At the PBEsol level, Sc3In3SnSe8 in R-3m (at 2 GPa) shows a DOS near E<sub>F</sub> (about ±0.4 eV) of 0.247 states/eV per atom.